Simulation summary

formula & space group & case & functional & remark & result \\
\hline
Hf$_2$TiSiO$_8$ & Imm2 & - & DFT-PBEsol & - & mean distance from Hf to its 6 nearest neighbours 2.065 Å \\
fluorite-type PtAl$_2$ & - & Si substituting for Al, substitution level 1/16 & DFT-r2SCAN & doubtful: it includes the strain energy of another functional's geometry & substitution energy 0.50 eV \\
Cd$_2$HgS$_2$Se & Cm & - & HSE06@PBE & - & calculated smallest direct gap 1.148 eV \\
HfSn$_4$S$_7$Se$_3$ & P1 & P substituting for Se (site 1 of 3), substitution level 1/6 & PBE+D3(BJ) & - & substitution energy 1.83 eV \\